{"compound": "Hf3N", "space_group": "P6322", "method": "HSEsol", "compression modulus [GPa]": 172}
{"compound": "Ca2CuAl3", "space_group": "R-3m", "method": "MACE-MPA-0 (machine-learned potential)", "compression modulus [GPa]": 60}
{"compound": "Li3BaSr2P3", "space_group": "R32", "method": "GAM", "compression modulus [GPa]": 36}
{"compound": "ScTi5Ru2Al4", "space_group": "I4mm", "method": "SevenNet-0 (machine-learned potential)", "compression modulus [GPa]": 109}
{"compound": "Ta2Nb7", "space_group": "C2/m", "method": "PBEsol", "compression modulus [GPa]": 188}
{"compound": "CsCdCuSe2", "space_group": "Cmme", "method": "PBEsol", "compression modulus [GPa]": 20}
{"compound": "HfZr2N2", "space_group": "Immm", "method": "PET-MAD-S 1.6 (machine-learned potential)", "compression modulus [GPa]": 171}
{"compound": "Sc5InN6", "space_group": "Pmmm", "method": "r2SCAN", "compression modulus [GPa]": 207}